First-principles data

compound & case & functional & remark & result \\
\hline
H-covered Si(100)-p(2×1) with all dimers doubly occupied (one H per dimer Si) & C atom (in CO2; bonded to 2 O, and to Si of the surface) of reacted CO2 (inserted into a surface Si-Si bond), areal coverage of 0.85 per square nanometer & r2SCAN+rVV10 & other products may be lower & shortest bond length C-O 1.20 Å; longest bond length C-O 1.36 Å; bond length C-Si (to the surface) 1.94 Å; height above the adsorbate-free surface's top heavy atom 1.5 Å \\
Ir(111) (clean surface) & C atom (bonded to 2 O and C) of intact adsorbed acetic acid, areal coverage of 0.98 per square nanometer & r2SCAN+rVV10 & - & shortest bond length C-O 1.24 Å; longest bond length C-O 1.30 Å; bond length C-C 1.49 Å; height above the adsorbate-free surface's top heavy atom 3.1 Å \\
Si0.5Ge0.5(100), with OH on each dimer's Si and H on its Ge, on alternate sides of the row & C atom (in C2H4O2; bonded to 2 O and C, and to Ge of the surface) of reacted acetic acid (inserted into a surface Ge-Si bond), coverage 0.82 per nm² & r2SCAN+rVV10 & one random arrangement of the alloy; other products may be lower & shortest bond length C-O 1.40 Å; longest bond length C-O 1.43 Å; bond length C-C 1.51 Å; bond length C-Ge (to the surface) 2.03 Å; height above the adsorbate-free surface's top heavy atom 0.0 Å \\
clean NiSi(010) surface (indexed in Pnma with b as the shortest axis) & C atom (bonded to 2 O and C, and to Si of the surface) of intact adsorbed acetic acid, areal coverage of 0.89 per square nanometer & r2SCAN+rVV10 & the thin slab distorts; the surface is metastable, as it has a lower form; at best metastable, as a reacted form is lower & shortest bond length C-O 1.40 Å; longest bond length C-O 1.49 Å; bond length C-C 1.50 Å; bond length C-Si (to the surface) 1.99 Å; height above the adsorbate-free surface's top heavy atom 1.7 Å \\
gaseous trifluoroacetic acid (CF3COOH) & C atom (bonded to 2 O and C), molecule in vacuo & r2SCAN+rVV10 & - & shortest bond length C-O 1.19 Å; longest bond length C-O 1.34 Å; bond length C-C 1.54 Å \\
clean RuAl(110) & C atom (in CHO2; bonded to 2 O, and to 2 Ru of the surface) of reacted HCOOH (split into CHO2 (on Al and Ru) and H (on Ru)), areal coverage of 1.00 per square nanometer & r2SCAN+rVV10 & other products may be lower & shortest bond length C-O 1.32 Å; longest bond length C-O 1.34 Å; shortest bond length C-Ru (to the surface) 2.00 Å; longest bond length C-Ru (to the surface) 2.29 Å; height above the adsorbate-free surface's top heavy atom 1.6 Å \\
bare TiN(100) & C atom (bonded to 2 O and C, and to N of the surface) of intact adsorbed CF3COOH, coverage 0.86 per nm² & r2SCAN+rVV10 & at best metastable, as a reacted form is lower & shortest bond length C-O 1.32 Å; longest bond length C-O 1.51 Å; bond length C-C 1.54 Å; bond length C-N (to the surface) 1.46 Å; height above the adsorbate-free surface's top heavy atom 1.7 Å \\
Cu(111) (clean surface) & C atom (bonded to 2 O and C) of intact adsorbed EtCOOH, areal coverage of 1.14 per square nanometer & r2SCAN+rVV10 & - & shortest bond length C-O 1.23 Å; longest bond length C-O 1.32 Å; bond length C-C 1.50 Å; height above the adsorbate-free surface's top heavy atom 3.1 Å \\
amorphous Al2O3 with 7.2 OH per nm² & C atom (in CO2; bonded to 2 O, and to O of the surface) of reacted CO2 (turned into CHO3 (with OH from the slab, on Al)), coverage 0.90 per nm² & r2SCAN+rVV10 & one small patch, and a learned potential made the glass; the surface is metastable, as it has a lower form; other products may be lower & shortest bond length C-O 1.24 Å; longest bond length C-O 1.28 Å; bond length C-O (to the surface) 1.34 Å; height above the adsorbate-free surface's top heavy atom 0.4 Å \\
monoclinic HfO$_{2}$($\bar{1}$11) hydroxylated to 2.3 bridged and 2.3 terminal OH groups/nm² & C atom (bonded to 2 O, and to O and Hf of the surface) of intact adsorbed CO2, areal coverage of 0.76 per square nanometer & r2SCAN+rVV10 & at best metastable, as a reacted form is lower & shortest bond length C-O 1.24 Å; longest bond length C-O 1.26 Å; bond length C-O (to the surface) 1.37 Å; bond length C-Hf (to the surface) 2.66 Å; height above the adsorbate-free surface's top heavy atom -0.2 Å \\
bare monoclinic ZrO2(-111) & C atom (bonded to 2 O and C, and to O of the surface) of intact adsorbed acetic acid, coverage 0.75 per nm² & r2SCAN+rVV10 & at best metastable, as a reacted form is lower & shortest bond length C-O 1.34 Å; longest bond length C-O 1.49 Å; bond length C-C 1.51 Å; bond length C-O (to the surface) 1.43 Å; height above the adsorbate-free surface's top heavy atom 0.9 Å \\
Co(0001) (clean surface) & C atom (bonded to 2 O and C) of intact adsorbed acetic acid, areal coverage of 1.19 per square nanometer & r2SCAN+rVV10 & - & shortest bond length C-O 1.25 Å; longest bond length C-O 1.30 Å; bond length C-C 1.48 Å; height above the adsorbate-free surface's top heavy atom 2.9 Å \\